First-principles data

A vanadium dopant on an Y site in tetragonal YOF (optimal growth conditions for forming the defect) was studied in r2SCAN with HSE06 band edges, where its formation energy ΔEf with the Fermi level at the center of the bandgap equals 1.49 eV.
Within r2SCAN with HSE06 band edges, Ba on Au's site in BaSr4Au2O8 (I4/mmm) (in the growth that favours it most) (remark: further charges may be stable) is found to have a formation energy ΔEf with the Fermi level at the center of the bandgap of 3.74 eV.
Within r2SCAN with HSE06 band edges, Cl on O's site in MgGa2O4 (P4122) (site 8d at 0.01 0.26 0.75, in the growth that favours it most) (remark: further charges may be stable) is found to have a formation energy ΔEf with the Fermi level at the center of the bandgap of 0.91 eV.
Interstitial Ba (Baᵢ) in NiBaO₂ (Cmcm) (optimal growth conditions for forming the defect) was studied in r2SCAN with HSE06 band edges (remark: further charges may be stable), where its formation energy ΔEf with the Fermi level at the center of the bandgap equals 4.72 eV.
Within r2SCAN with HSE06 band edges, Ba on K's site in K2Zr(BO3)2 (R-3m) (in the growth that favours it most) (remark: further charges may be stable) is found to have a formation energy ΔEf with the Fermi level at the center of the bandgap of -0.84 eV.
An Al dopant on a Mg site (Al_Mg) in γ-Mg₂SiO₄ (optimal growth conditions for forming the defect) was studied in r2SCAN with HSE06 band edges (remark: further charges may be stable), where its formation energy ΔEf with the Fermi level at the center of the bandgap equals -0.17 eV.
A Cl dopant on a S site (Cl_S) in Y₄N₂S₃ (Pnnm) (4g site at (0.3, 0.8, 0), under growth conditions most favorable to the defect) was studied in r2SCAN with HSE06 band edges (remark: further charges may be stable), where its formation energy ΔEf with the Fermi level at the center of the bandgap equals -0.56 eV.
Within r2SCAN with HSE06 band edges, a La dopant on a Ba site (La_Ba) in UBa₂Na₂O₂S₄ (P1̄) (optimal growth conditions for forming the defect) (remark: further charges may be stable) is found to have a formation energy ΔEf with the Fermi level at the center of the bandgap of 0.17 eV.
Within r2SCAN with HSE06 band edges, Te on Sb's site in Sr2Sb2O2Se3 (C2/m) (in the growth that favours it most) (remark: further charges may be stable; By its imaginary polar vibration the perfect crystal would distort at 0 K, and these numbers are for the undistorted form) is found to have a formation energy ΔEf with the Fermi level at the center of the bandgap of 0.85 eV.
A B interstitial (Bᵢ) in 3C-SiC (optimal growth conditions for forming the defect) was studied in r2SCAN with HSE06 band edges (remark: further charges may be stable), where its formation energy ΔEf with the Fermi level at the center of the bandgap equals 4.50 eV.
A N dopant on an O site (N_O) in ZrOTe (P4/nmm) (optimal growth conditions for forming the defect) was studied in r2SCAN+rVV10 with HSE06 band edges, where its formation energy ΔEf with the Fermi level at the center of the bandgap equals -0.09 eV.
Within r2SCAN with HSE06 band edges, K on Ba's site in NaBa4Sb3O12 (Im-3m) (in the growth that favours it most) (remark: further charges may be stable) is found to have a formation energy ΔEf with the Fermi level at the center of the bandgap of 0.73 eV.
Within r2SCAN with HSE06 band edges, a Ga dopant on a Si site (Ga_Si) in AlMnSi (I4mm) (optimal growth conditions for forming the defect) is found to have a formation energy ΔEf with the Fermi level at the center of the bandgap of 0.59 eV.
A Mn dopant on a Ga site (Mn_Ga) in Ga₄Sb₃As (P4̄3m) (optimal growth conditions for forming the defect) was studied in r2SCAN+rVV10 with HSE06 band edges (remark: further charges may be stable), where its formation energy ΔEf with the Fermi level at the center of the bandgap equals 0.83 eV.
Within r2SCAN with HSE06 band edges, a F dopant on a S site (F_S) in Ruddlesden–Popper Ti₂Nd₂O₅S₂ (optimal growth conditions for forming the defect) (remark: further charges may be stable) is found to have a formation energy ΔEf with the Fermi level at the center of the bandgap of -0.42 eV.
An Al dopant on a Ge site (Al_Ge) in Li₂GeO₃ (Cmc2₁) (optimal growth conditions for forming the defect) was studied in r2SCAN with HSE06 band edges, where its formation energy ΔEf with the Fermi level at the center of the bandgap equals 1.02 eV.